[HSE06] 4H-SiC, Al_Si-Be_Si pair, 4H polytype, charge 0, spin 1/2, on the hexagonal site of Si and the quasi-cubic site of Si, about Cs symmetry, nucleus: C with 3 Si at 1.86 to 1.87 Å and 1 Be at 2.10 Å, with the most spin, mean of 2 alike (remark: the ground state is unsure; may be spin-contaminated): smallest-magnitude principal value of the ¹³C hyperfine tensor = 9.34 MHz, middle principal component of the carbon-13 HFC tensor (ordered by magnitude) = 12.6 MHz, ¹³C hyperfine principal value A_zz (largest in magnitude) = 123 MHz, part of the ¹³C hyperfine constant a_iso due to core-electron spin polarization = -44.0 MHz
[HSE06] C (Fd-3m), Mg on C's site next to N on C's site, charge 0, spin 1/2, about Cs symmetry, nucleus: C with 3 C at 1.48 to 1.49 Å and 1 Mg at 1.84 Å, 3.0 Å from the atom with the most spin, mean of 2 alike: smallest-magnitude principal value of the ¹³C hyperfine tensor = 5.32 MHz, middle principal component of the carbon-13 HFC tensor (ordered by magnitude) = 5.50 MHz, ¹³C hyperfine principal value A_zz (largest in magnitude) = 35.0 MHz, part of the ¹³C hyperfine constant a_iso due to core-electron spin polarization = -11.0 MHz